Compound & Symmetry & Case & Theory & Remark & Near-Fermi-level density of states (DOS, window half-width ≈ 0.4 eV) [states/eV per atom] \\
\hline
TaSTe & F-43m & on the lattice of ReSTe & r2SCAN meta-GGA & doubtful & 0.637 \\
WTi3Se5TeS2 & P3m1, trigonal & applied [1-100]–[0001] shear of +3% & DFT-LDA & - & 0.449 \\
YSc5N6 & P-3m1 & -1.2% biaxial strain in the (0001) plane & DFT (PBE) & - & 0.040 \\
Hf3WO8 & Amm2, orthorhombic & - & DFT (PBE) & doubtful & 0.358 \\